DFT-HSE06 predicts that the (100) face of AlPdCaSi$_2$ (I$\bar{4}$m2, No. 119) (8.1 Å film) (remark: doubtful) has a near-Fermi-level density of states (DOS, window half-width ≈ 0.2 eV) of 0.268 states/eV per atom. DFT (LDA) predicts that a neutral native C interstitial (C$_{i}$) in Ge$_2$SiC (Pm, No. 6) (24-atom cell) has a near-Fermi-level density of states (DOS, window half-width ≈ 0.4 eV) of 0.136 states/eV per atom. MACE-MPA-0 (machine-learned potential) gives neutral Ga on the Pt site (GaPt) in GaPt$_6$Ba$_2$Ge (R$\bar{3}$m, No. 166) (30-atom cell, from the pure elements) a ΔE$_f$ of 0.12 eV. HSEsol gives a (100) surface slab of Ni$_5$Pt$_4$ (about 8 Å thick ({110} on the underlying cubic axes), with Cu for the outermost Ni) (remark: doubtful: the cells may be in different spin or electronic states, so their differences needn't come from the stated change) a work function φ of 4.86 eV.